{"formula": "CH3 adsorbed on Si-terminated IrSi(011) (axes b < a < c) precovered with 4.4 PF3 per nm²", "case": "1.57 nm² cell", "xc": "RPBE//rev-vdW-DF2", "remark": "the same calculation in rev-vdW-DF2 missed its lab check on clean surfaces", "adsorption energy E_ads (negative = bound) [eV]": -1.71, "weakening of adsorption relative to the clean surface (positive if weaker) [eV]": 0.59}
{"formula": "zinc-blende indium(III) antimonide", "case": "Pb(In)", "xc": "DD-RSH-CAM + a hydrogenic model with r2SCAN's band mass", "remark": "an unsure finite-size correction; spin-orbit coupling matters here, and is left out; this method missed its lab check", "ε(0/+) − Ev [eV]": 0.44, "Ec − ε(0/+) [eV]": 0.00}
{"formula": "sapphire (aluminum oxide)", "case": "Hg(Al), total spin moment of 0 μB in the -1 charge state and 1 μB in the -2 charge state", "xc": "DD-r2SCAN", "remark": "from an extrapolated curve; such barriers missed their lab check, and real ones can be far lower", "classical activation energy for electron capture at charge -1, from the CC diagram [eV]": 0.01}
{"formula": "LiF(100) facet", "case": "ligand transfer F* + Ga(NMe2)3 → NMe2* + GaF(NMe2)2, which hands NMe2 to a top Li atom (originally bonded to 5 F), 1.18 nm² surface cell", "xc": "RPBE//r2SCAN+rVV10", "remark": "not checked against measurements; the product has a lower form", "ΔE (separated reactants → separated products) [eV]": 2.74}
{"formula": "indium zinc oxide (amorphous, 2 In per 1 Zn)", "case": "O atom (bonded to 2 In and 2 Zn; 3.61 Å from the defect) at an O vacancy with one H 3.3 Å away (charge -1; as H on metal; the missing O was bonded to 3 In and 1 Zn; the metals nearest to the vacant site are In at 1.8 Å, In at 1.9 Å, In at 2.0 Å, In at 3.4 Å and In at 3.5 Å)", "xc": "r2SCAN", "remark": "such values missed their lab check; a learned potential made the glass; metals trap two of the electrons, and in HSE06 such forms are almost never as stable as charge +1", "¹⁷O quadrupole coupling C_Q (eQV_zz/h) [MHz]": -4.63, "quadrupolar asymmetry parameter ηQ": 0.55}
{"formula": "(101) face of α-cristobalite (SiO2) bearing 4.9 single silanols (≡Si–OH) per square nanometre", "case": "reaction O-H* + SnMe(NMe2)3 → O-SnMe(NMe2)2* + HNMe2 (first ligand exchange), 1.63 nm² supercell", "xc": "r2SCAN+rVV10", "highest occupied level of the slab relative to the vacuum level after the reaction and removal of any gaseous product [eV]": -5.22, "lowest unoccupied eigenvalue of the final-state slab (E_vac = 0, any gas-phase product removed) [eV]": -1.13, "change in outward dipole moment per cell from the pre-reaction to the post-reaction surface (any gaseous product removed) [e Å]": 0.76}
{"formula": "zinc on the hafnium site near the interface of a-HfO2 on a-In3GaZn2O8", "case": "distance to interface 1 = 5.4 Å, in a-HfO2, O coordination number 6", "xc": "r2SCAN", "remark": "one site in one model; involves a charge at which the stack's own anions bond to each other; the same calculation in HSE06 missed its lab check", "0/-2 trap level above the valence band edge of amorphous In3GaZn2O8 [eV]": 0.37}
{"formula": "IGZO", "sg": "P2/m", "case": "Zn(Ga)-V(O) associate, Ga and Zn ordered in rows, charge 0, spin 1/2, on the O site with 2 Ga and 2 Zn at a mean 1.99 Å, about Cs symmetry, nucleus: Zn with 4 O at 1.97 to 2.12 Å, part of the defect, 3.35 Å from the atom with the most spin", "xc": "r2SCAN on HSE06 geometries", "remark": "this charge is never the stable one", "⁶⁷Zn quadrupolar coupling constant CQ [MHz]": 37.5, "net unpaired spin inside the atomic Voronoi polyhedron [electrons]": 0.111}
{"formula": "PH3(ads) → PH2(ads) + H(ads) on Al-terminated NiAl(100)", "xc": "rev-vdW-DF2", "transition-state P–H bond length for the bond being broken [angstrom]": 1.56, "TS imaginary mode frequency with a frozen slab (absolute value) [cm-1]": 782, "net QTAIM charge on the adsorbate in the transition state [e]": -0.60, "zero-point energy contribution to the forward activation barrier [eV]": -0.10}
{"formula": "amorphous form of In2O3", "case": "H atom (neighbours In at 1.84 Å (which has 4 O), In at 2.00 Å (5 O); nearest O at 2.50 and 2.50 Å) at interstitial H (charge -1; as H on metal; nearest metals In at 1.8 Å, In at 2.0 Å, In at 3.1 Å, In at 3.2 Å and In at 3.2 Å)", "xc": "LAK on r2SCAN geometries", "remark": "such values missed their lab check, which had only other elements; a learned potential made the glass; usually not the lowest form at this charge", "²H QCC (C_Q) [MHz]": 0.069, "quadrupolar asymmetry parameter ηQ": 0.04}
{"formula": "clean Ta(100) surface", "case": "recoil ejection of Ta from the surface, kick along the outward normal to the outermost Ta, 9 Ta-Ta bonds to the surface, 0.87 nm² cell at 0 K", "xc": "PBEsol on r2SCAN geometries", "remark": "the same calculation in r2SCAN missed its lab check on differences between elements' cohesive energies", "energy required to fully detach neutral Ta without re-optimisation of any atomic positions [eV]": 9.96}
{"formula": "near-interface indium dangling bond (backed by two arsenic atoms and one oxygen atom) in a stack of HfO2 on indium-terminated InAs(001)", "case": "0.3 Å into the InAs from interface 1, the upper cation-terminated (001) face of InAs against HfO2, total charge +1, reaction: In-H → bare In + H in a nearby bond", "xc": "r2SCAN", "remark": "one path at one site in one model; the bonds that change differ from those named; not checked against measurements", "reverse reaction barrier [eV]": 0.36}
{"formula": "ordered Ga0.5Al0.5Sb", "sg": "P-4m2", "case": "F(Sb), atomically ordered alloy", "xc": "r2SCAN+rVV10 with HSE06 band edges", "remark": "spin-orbit coupling matters here, and is left out; a charge may not be stable", "ε(0/2+) − Ev [eV]": 0.26, "Ec − ε(0/2+) [eV]": 0.83}
{"formula": "β-Si3N4(0001) with 6.0 F per nm² alongside 6.0 NH per nm²", "case": "one impact of a neutral 50 eV Ar atom, normal incidence, aim point 0.1 Å from the highest-lying Si, line–atom distances 0.93 Å (F, 1.1 Å above top) and 0.10 Å (Si, 0.1 Å below top), 0 K slab, depth = distance below the highest host atom, negative when above", "xc": "r2SCAN molecular dynamics", "remark": "one trajectory, not a mean", "projectile kinetic energy Ek at time 0.8 fs [eV]": 50.01, "projectile kinetic energy Ek at time 5 fs [eV]": 49.87, "projectile kinetic energy Ek at time 9.2 fs [eV]": 48.28, "projectile kinetic energy Ek at time 13.6 fs [eV]": 39.57, "projectile kinetic energy Ek at time 18.7 fs [eV]": 26.55, "projectile kinetic energy Ek at time 25 fs [eV]": 11.52}
{"formula": "interstitial Cl in amorphous In-Ga oxide (In:Ga = 3:1)", "case": "at a site where it rests at charge -1 as a chloride ion, with Cl bonded to In at 2.56 Å, In at 2.60 Å, Fermi level at the conduction band minimum, against ½Cl2", "xc": "HSE06", "remark": "a learned potential made the glass; not checked against measurements; one site in one model", "energy of formation for charge state -1 [eV]": 0.02}
{"formula": "amorphous In-Ga-Zn oxide (In:Ga:Zn = 1:4:1)", "case": "O atom (bonded to 1 In and 2 Ga at 1.87 to 2.12 Å), defect-free, quenched sample 6", "xc": "r2SCAN with semicore states", "remark": "such values missed their lab check; a learned potential made the glass", "¹⁷O quadrupole coupling C_Q (eQV_zz/h) [MHz]": 4.79}
{"formula": "electrode reaction [WOF4(H2O)](aq) + e⁻ → [WOF4(H2O)]⁻(aq)", "xc": "PBE0-D3(BJ)/SMD//B3LYP-D4 with 12 explicit outer waters", "remark": "the method's mean absolute error on like measurements is 0.19 V", "standard-state reduction potential referenced to SHE [V]": 0.11}
{"formula": "wurtzite aluminum nitride", "sg": "P63mc", "case": "Cr(i), q = +3, S = 3/2, n_def = 1×10²⁰ cm⁻³, without phonon–carrier scattering, orientational average", "xc": "r2SCAN + T-matrix and Boltzmann transport", "remark": "this method missed its lab check on dopants that give free carriers; the defect's scattering is probably a little low; leaves out scattering by the defect's spin or reorientation", "lattice thermal conductivity at 300 K with defect scattering from force-constant changes only (defect mass neglected) [W/m-K]": 170}
{"formula": "m-hafnia", "case": "P(O), 4e Wyckoff site, 3 Hf + 1 O neighbours, mean distance 2.19 Å, most favourable growth conditions, Δμ_P = -0.16 eV and Δμ_O = -4.35 eV relative to the elemental phases", "xc": "r2SCAN with HSE06 band edges", "remark": "not checked against measurements", "formation energy in the -2 charge state with the Fermi level at the valence band maximum [eV]": 13.48}
{"formula": "bare Mo(110)", "case": "one impact of a neutral 25 eV Kr atom, incident along the normal, on a line that passes 0.87 Å from Mo at the top and 0.84 Å from Mo 2.1 Å below the top, slab at 0 K, depths below the host's highest atom, negative above it", "xc": "r2SCAN molecular dynamics", "remark": "one trajectory, not a mean", "PE gain (t = 1.3 fs) [eV]": -0.04, "PE gain (t = 9.8 fs) [eV]": -0.04, "PE gain (t = 18.4 fs) [eV]": 0.11, "PE gain (t = 27 fs) [eV]": 1.03, "PE gain (t = 36.1 fs) [eV]": 7.05, "PE gain (t = 43 fs) [eV]": 12.36}
{"formula": "monolayer hexagonal BN (h-BN), freestanding", "case": "one impact of a neutral 25 eV Ne atom, incident along the normal, aimed at a point 0.1 Å from the highest B atom, on a line that passes 0.10 Å from B at the top and 1.38 Å from N at the top, slab at 0 K, at the moment of the greatest force on the projectile", "xc": "r2SCAN+rVV10 on r2SCAN geometries", "remark": "not checked against measurements; one trajectory, not a mean", "E_pot relative to the resting slab plus the isolated projectile [eV]": 15.21}
{"formula": "otherwise clean (110)-oriented GaSb surface", "case": "reaction PH3(g) + CH3* → PH2* + CH4(g) (exchange with a surface group; the molecule's H atom bonds to the surface group's C atom, and the rest of the molecule stays on the surface) at a surface Ga atom, neighbouring Sb capped by H, 1.58 nm² simulation cell", "xc": "rev-vdW-DF2//r2SCAN+rVV10", "remark": "not checked against measurements", "forward reaction barrier from the adsorbed state [eV]": 1.20, "relative energy of the transition state (zero = separated reactants) [eV]": 0.52, "reverse reaction barrier relative to the adsorbed product state [eV]": 1.43}
{"formula": "rutile TiO2", "sg": "P42/mnm", "case": "Tc on Ti's site, charge +2, spin 1/2, about C2 symmetry, nucleus: Ti with 6 O at 1.93 to 2.07 Å, 3.63 Å from the atom with the most spin, mean of 4 alike", "xc": "r2SCAN on HSE06 geometries", "net unpaired spin inside the atomic Voronoi polyhedron [electrons]": 0.009}
{"formula": "Ti", "sg": "P63/mmc", "case": "interstitial Ru", "xc": "r2SCAN", "remark": "not checked against measurements", "dissolution energy of Ru, referenced to bulk Ru [eV]": 0.74}